At the r2SCAN level, Ca4Ni2Zn3 (C2/m) shows a DOS at EF of 0.51 per eV per atom.